Calculated properties

compound  space group  case  method  remark  result
Ba2Bi2O2Se3  C2/m, no. 12  -1.5% uniaxial strain along [010]  PET-MAD-S 1.6 (machine-learned potential)  -  E_strain 1.229 meV atom⁻¹; tension-positive uniaxial stress -0.983 GPa
FePtNi2  Pmma, no. 51  -1.5% biaxial strain in the (100) plane  EAM (force field)  -  E_strain 4.533 meV atom⁻¹; mean in-plane stress (negative in compression) -4.224 GPa
alumotantite (aluminum tantalate)  -  -0.8% biaxial strain in the (010) plane  MACE-MPA-0 (machine-learned potential)  -  E_strain 1.667 meV atom⁻¹; mean in-plane stress (negative in compression) -3.264 GPa
W3MoS3Se5  Cm  +1.6% biaxial strain in the (100) plane  PBE+D3(BJ)  -  E_strain 7.163 meV atom⁻¹; mean in-plane stress (negative in compression) 3.809 GPa
MgGeN2  R3m  +2% biaxial strain in the (0001) plane  DFT (LDA)  -  E_strain 9.744 meV atom⁻¹; mean in-plane stress (negative in compression) 6.413 GPa
Fe4Co2PtNi  C2/m  +2% biaxial strain in the (001) plane  PET-OMat-S (machine-learned potential)  -  E_strain 9.213 meV atom⁻¹; mean in-plane stress (negative in compression) 5.808 GPa
NbP  I41md  +1.6% biaxial strain in the (001) plane, other dimensions held  PET-OMAD-S (machine-learned potential)  -  E_strain 10.64 meV atom⁻¹; mean in-plane stress (negative in compression) 6.622 GPa
nevskite (BiSe)  P-3m1  +1% biaxial strain in the (0001) plane  DFT (LDA)  -  E_strain 1.392 meV atom⁻¹; mean in-plane stress (negative in compression) 0.810 GPa
NiPd3Ge4  Pm, no. 6  +1.2% biaxial strain in the (001) plane  MACE-MPA-0 (machine-learned potential)  -  E_strain 1.984 meV atom⁻¹; mean in-plane stress (negative in compression) 1.654 GPa
ordered Ba0.8Sr0.2ZrO3  Cmmm, no. 65  +2.25% biaxial strain in the (001) plane  PET-MAD-S 1.6 (machine-learned potential)  -  E_strain 15.16 meV atom⁻¹; mean in-plane stress (negative in compression) 7.001 GPa
TiSnS2Se2  Cm  -2.4% uniaxial strain along [100]  DFT (PBE)  -  E_strain 2.200 meV atom⁻¹; tension-positive uniaxial stress -1.138 GPa
Pb4Cd4S7Se  Cm  +1.2% uniaxial strain along [001]  DFT (PBEsol)  -  E_strain 0.123 meV atom⁻¹; tension-positive uniaxial stress 0.213 GPa
SnGeSi2O8  Pm  +2.4% uniaxial strain along [001], other dimensions held  MACE-MPA-0 (machine-learned potential)  -  E_strain 5.429 meV atom⁻¹; tension-positive uniaxial stress 7.406 GPa
niobium arsenide  I4_1md, no. 109  -1.5% uniaxial strain along [100]  DFT (PBEsol)  -  E_strain 2.084 meV atom⁻¹; tension-positive uniaxial stress -2.664 GPa
ordered Hf0.5Ti0.5GeO4  C2/m, no. 12  -2% biaxial strain in the (010) plane  DFT (r2SCAN)  doubtful  E_strain 11.67 meV atom⁻¹
TaNb2P3  Fdd2  +1.5% biaxial strain in the (001) plane  DFT (PBEsol)  -  E_strain 8.020 meV atom⁻¹; mean in-plane stress (negative in compression) 5.786 GPa
AuCd3  Pm-3m, no. 221  -1.6% biaxial strain in the (001) plane  MACE-MPA-0 (machine-learned potential)  -  E_strain 2.428 meV atom⁻¹; mean in-plane stress (negative in compression) -1.242 GPa
zinc-blende CdSe  F-43m  -1.5% uniaxial strain along [001]  DFT (PBE)  -  E_strain 0.559 meV atom⁻¹; tension-positive uniaxial stress -0.353 GPa
GaBNP  P-6m2, no. 187  -2.4% biaxial strain in the (0001) plane  CHGNet 0.3.0+D3(BJ) (machine-learned potential)  -  E_strain 24.70 meV atom⁻¹; mean in-plane stress (negative in compression) -11.88 GPa
wurtzite copper(I) chloride  P6_3mc, no. 186  -1% uniaxial strain along [11-20]  SevenNet-l3i5+D3(BJ) (machine-learned potential)  -  E_strain 0.125 meV atom⁻¹; tension-positive uniaxial stress -0.210 GPa
PbGe3Se4  Cm  -1% biaxial strain in the (010) plane  DFT (PBEsol)  -  E_strain 1.518 meV atom⁻¹; mean in-plane stress (negative in compression) -0.996 GPa
rock-salt AgF  Fm-3m  +2.25% biaxial strain in the (001) plane  DFT (PBE)  -  E_strain 1.587 meV atom⁻¹; mean in-plane stress (negative in compression) 0.750 GPa
Ga3AlAs4  Pmm2  +3% uniaxial strain along [100]  GFN1-xTB (tight binding)  -  E_strain 4.406 meV atom⁻¹; tension-positive uniaxial stress 2.016 GPa
YScTa2Ga4As4  C222, no. 21  +2% uniaxial strain along [100], other dimensions held  MACE-MPA-0 (machine-learned potential)  -  E_strain 3.283 meV atom⁻¹; tension-positive uniaxial stress 2.832 GPa